Calculations on Hf(Nb) in D022 NbPd3 (substituted fraction x = 1/9) with r²SCAN yield a substitution energy E_sub of -1.59 eV. Calculations on a Re atom occupying a Sn lattice site in rock-salt SnTe (Fm3̄m) (on 1 of 16 sublattice sites) with Hartree-Fock yield a largest local magnetic moment (spin contribution) of 1.323 μB. With B3LYP, we obtain for Ru(Si) in stannite-type Cu2HgSiTe4 (substituted fraction x = 1/5) a calculated maximum bandgap in the neighbourhood of the Fermi energy of 1.370 eV and a calculated HOMO-LUMO gap of 1.370 eV. Calculations on a two-dimensional crystal of ScI3 (R-3, no. 148) (layer count 4) with rVV10 yield a valence band maximum below the vacuum level of 6.20 eV. With r²SCAN, we obtain for Li substituting for Hg (next to 2 Se and 2 Te) in Cd2Hg4Se3Te3 (Cm) (1 in 12) a substitution energy E_sub of -1.14 eV. Calculations on the (11-20) face of NiSiP2 (P3m1, no. 156) (5.2 Å thin film) with PBEsol+DMFT yield a largest long-lived d-shell local moment in the paramagnetic state of 0.174 μB, a largest equal-time local magnetic moment of any d shell of 0.997 μB and a m*/m_band of 1.265. With r²SCAN, we obtain for neutral V(Ti) (next to 4 Sb and 8 Ti) in Ti5In2Sb (I4/mmm, no. 139) (supercell size: 32 atoms) an average outward displacement of the defect's nearest neighbors of -0.004 angstrom and a maximum displacement of a host atom from its unrelaxed position of 0.049 angstrom. Calculations on the (101) face of NbPt3Al2 (P4/mmm, no. 123) (10.9 Å thin film) with LDA yield an E_vac − EF of 4.76 eV. Calculations on P(N) (site 1 of 3) in Al5BN3As3 (P3m1, no. 156) (substituted fraction x = 1/12) with r²SCAN yield a DOS within ~0.4 eV of EF of 0.073 states/eV per atom. Calculations on the (100) face of Sc2In3 (P4/m, no. 83) (10.6 Å thin film) with HSE06 yield a DOS within ~0.2 eV of EF of 0.581 states/eV per atom. With HSE06, we obtain for the (11-20) face of Mg2BiN (R-3m, no. 166) (4.9 Å thin film) a calculated VBM–CBM gap of 0.00 eV. Calculations on V2Al3 (P4132, no. 213) with r2SCAN+rVV10 yield an average volume per atom of 14.8 Å3/atom. With rVV10, we obtain for a two-dimensional crystal of ZrSSe (Pmn21, no. 31) (1 ML) an electron affinity χ of 5.30 eV. Calculations on neutral Vac(S) in KVS2O8 (R-3, no. 148) (supercell size: 36 atoms) with SOGGA (remark: doubtful: the moment doesn't fit the electron count, so bands are partly filled on this k-mesh) yield a total spin moment ms of the cell of 2.793 μB and a largest local magnetic moment (spin contribution) of 1.044 μB. Calculations on La4SnAsS2 (P2/m) with r²SCAN yield a lattice parameter along the a axis of 7.497 angstrom, a b of 4.378 angstrom and a cell length c of 7.589 angstrom. With r²SCAN, we obtain for YGaSc4Al4N10 (C2) an average distance between Y and its 6 nearest neighbours of 2.299 angstrom and an average distance between Ga and its 6 nearest neighbours of 2.175 angstrom.